Simulation summary

crystal, space group, functional, average distance from Co to its 7 nearest neighbors [Å]
CoSbP, P21/c, HSE06, 2.406